compound, symmetry, functional, remark, formation energy [eV/atom], experiment
Ag3Al, P63/mmc, AM05, doubtful: it includes the strain energy of another functional's geometry, -0.09, -
HfCu4Zn, F-43m, r2SCAN, -, -0.17, -
RaCd2P2, P-3m1, r2SCAN, -, -0.68, -
Ti3RuZn4, P4/mmm, r2SCAN, -, -0.28, -
BaLa2Co, R3m, HSE06, -, 0.11, -
Cr3Si, Pm-3n, OFR2, -, -0.31, formation enthalpy -138.1 kJ/mol
ordered Hf0.5Ti0.5Si, Pmn2_1, LDA, doubtful: it includes the strain energy of another functional's geometry, -0.86, -
InGaB2As4, Amm2, PBEsol, -, 0.12, -
RbKPtF6, P312, r2SCAN+SOC, -, -2.34, -
ZrTiPbS2, Cmcm, LDA, -, -0.96, -
BaPdO3, C2/m, LDA, -, -1.77, -
Li2HfCl6, P-31m, rVV10, -, -2.06, -
Sc5Au, C2/m, r2SCAN+D3(BJ), -, -0.27, -
ordered Ca2PI0.5Br0.5, P2/m, r2SCAN, -, -1.77, -
ordered Zn0.5Cd0.5SiP1.5As0.5, P1, r2SCAN+D4, doubtful: it includes the strain energy of another functional's geometry, -0.30, -
NiPbO3, R-3, PBEsol, -, -0.91, -
TiRu3RhAl3, Amm2, BLYP, -, -0.84, -
ZrSe, P63mc, SevenNet-0 (machine-learned potential), -, -0.82, -
TaWInC, P-6m2, HSE06, -, -0.15, -
BeCd3Te4, I-42m, LDA, doubtful: it includes the strain energy of another functional's geometry, -0.32, -
Ca2PtSe, P4/mmm, r2SCAN, -, -1.48, -
Co6ZnGaPb4, P6/mmm, HSE06, doubtful: the cell isn't fully relaxed, 0.07, -
LaSbAs2O8, I-4, BEEF-vdW, -, -1.81, -
In6As5Sb, P3m1, LAK, doubtful: it includes the strain energy of another functional's geometry, -0.39, -
ZrV2Al2, P4/mbm, vdW-DF2, -, -0.17, -
OsHBr6, C2/m, rVV10, -, -0.42, -
CaYAgZn, F-43m, vdW-DF-C09, -, -0.30, -
Sc4PdAu3Ag4, Imm2, r2SCAN, -, -0.63, -
Mg2TiGeO6, C2/m, r2SCAN, -, -2.66, -
Pb3Sn2S2Se3, R3m, rev-vdW-DF2, -, -0.57, -
TiPdS2, P-6m2, PET-OMat-S (machine-learned potential), -, -0.90, -
LaGaF6, R-3, PBEsol, -, -3.36, -